interstitial H near the interfaces of the Hf<sub>0.5</sub>Zr<sub>0.5</sub>O<sub>2</sub>/SiO<sub>2</sub> stack on Si(001), 2.3 Å on the Hf<sub>0.5</sub>Zr<sub>0.5</sub>O<sub>2</sub> side of interface 2, the first interface of SiO<sub>2</sub> with Hf<sub>0.5</sub>Zr<sub>0.5</sub>O<sub>2</sub>, bonds to 1 O (q = +1), to 2 Hf (q = -1) by r2SCAN (remark: one site in one model; the glass itself may hold the carrier; includes a wider rearrangement of the stack; not converged with the cell's size; the same calculation in HSE06 missed its lab check) => (+1/-1) charge transition level above the Si VBM 0.58 eV
α-quartz silica, sodium–aluminum complex (Na<sub>i</sub>–Al<sub>Si</sub>), charge -1, spin 1/2, about C1 symmetry, nucleus: O with 2 Si at 1.59 to 1.71 Å, 1.71 Å from the atom with the most spin by HSE06 (remark: this charge is never the stable one) => oxygen-17 hyperfine interaction tensor eigenvalue closest to zero -131 MHz, ¹⁷O A-tensor eigenvalue of intermediate magnitude -133 MHz, ¹⁷O HFC principal value A<sub>ii</sub> (greatest in magnitude) -177 MHz, core-polarization contribution to the ¹⁷O isotropic hyperfine coupling constant 9.44 MHz
8-formula-unit perovskite BaZrO<sub>3</sub> cell containing 1 Mg and 2 Nb in place of Zr atoms, lowest-energy configuration found, relaxed to zero stress, space group P4/m by DD-PBE0 on r2SCAN+rVV10 geometries (remark: not checked against measurements; its symmetry isn't settled) => theoretical band gap E<sub>g</sub> 4.4 eV
three-coordinated Si defect (2 × Si, 1 × O neighbors) near the interface of Si(001) with Al<sub>2</sub>O<sub>3</sub>, 0.6 Å into the Si from interface 1, the upper (001) face of Si against Al2O3, total charge 0, reaction: Si• + H2 → Si-H + H by r2SCAN+rVV10 (remark: one path at one site in one model; may include a change elsewhere in the stack; the same calculation in HSE06 missed its lab check) => reaction energy ΔE<sub>r</sub> with non-interacting reactants and non-interacting products 1.21 eV
Co(0001) slab, initially bare, with Cl surface coverage of 14.3 atoms per square nanometre, reaction Cl(g) → Cl(surface), surface unit cell of 0.63 nm² by rev-vdW-DF2//r2SCAN+rVV10 (remark: r2SCAN+rVV10 missed its lab check; a rebuilt layer, which a real surface needn't reach) => average reaction energy from zero to this coverage -2.93 eV
isolated Mg adatom on a 1T-SnS<sub>2</sub> monolayer by r2SCAN+rVV10 (remark: this method missed its lab check on metal adatoms) => adsorption energy relative to the free atom (negative = bound) -2.359 eV
monoclinic hafnium oxide, scandium–carbon complex (Sc<sub>Hf</sub>–C<sub>O</sub>), lowest-energy configuration for each charge state by HSE06 (remark: the supercell may bias an open shell's anisotropy; not checked against measurements) => biaxial strain coefficient of the formation energy ((001) plane, tensile strain positive) in charge state +2, Fermi energy at the valence-band maximum -32 meV/%, strain sensitivity of the charged-state formation energy at the VBM, q = +2, uniaxial tensile stress along [100], signed per unit tensile strain 24 meV/%
Sb/Pt(100), single adatom at a close-packed step by r2SCAN+rVV10 (remark: not checked against measurements; the program warned about an electronic state) => adsorption energy at the base of the step, with respect to an isolated atom (negative means binding) -5.716 eV